Calculated properties

When germanium containing 10^19.92 Ga atoms/cm³ and 10^20 Sn atoms/cm³ as grown in a 10^−6 bar hydrogen ambient at 900 °C is calculated with r2SCAN (remark: an upper limit), the log10 of the compensating charge per cm³ is 12.

When SrScSn [I4/mmm] is calculated with r2SCAN, the surface energy of the lowest termination of the easiest face is 0.40 J/m² and the work function of the lowest termination of the easiest face is 2.48 eV.

When CsNaMgC2O6 [R-3, rhombohedral] is calculated with HSE06+D3, the net moment is 0.00 μB per atom.

We ran r2SCAN on CdSeO4 [Pmn2_1, orthorhombic] and found that its binding energy of a hydrogen-like donor is 102.03 meV, its orbital radius of a hydrogen-like donor is 9.2 Å and its static permittivity that screens a point charge is 8.1.